First-principles data

α-cristobalite SiO2(101) with OSiMe3 and OH coverages of 2.4 and 2.4 nm⁻², C atom (in C7H6O; bonded to H, O and C, and to C of the surface) of reacted benzaldehyde (turned into C8H9O (with CH3 from the slab, on Si)), coverage = 0.61/nm2 / r2SCAN ΔSCF on r2SCAN+rVV10 geometries (remark: its lab check passed, but had no case like this; one of several forms of this termination; other products may be lower) / C 1s binding energy (referenced to the vacuum level of the adsorbate-free surface, calibrated to one measured line): 291.35 eV